First-principles data

MnFe2Co3 in P4/mmm, #123 was studied in HISS, where its magnetic moment equals 2.42 μB per atom.